Calculated properties

formula, symmetry, system, method, result
VGaAgNa3O4, R3m, "wavelength: 633, thickness: 10", DFT-r2SCAN, red–green coordinate a* 5; CIE b* 44; CIELAB chroma C*_ab 45; solar absorption efficiency of a flat surface 48 %; daylight transmittance at a film thickness of 10 nm 93 %; mean absorption cross section per unit volume of a small sphere in water at wavelengths from 400 to 700 nm 30.3 μm² per μm³
Al4Pt2Mg, R-3m, "wavelength: 800, thickness: 10", DFT-PBEsol, red–green coordinate a* -7; CIE b* -7; CIELAB chroma C*_ab 10; solar absorption efficiency of a flat surface 37 %; daylight transmittance at a film thickness of 10 nm 36 %; width of the energy window where the principal components of Re ε differ in sign 0.00 eV